Ta2AlCo5 (space group C222) (+2.4% uniaxial strain along [100], other dimensions held) was studied in DFT (LDA), where its net magnetic moment μ equals 0.23 μ_B/atom.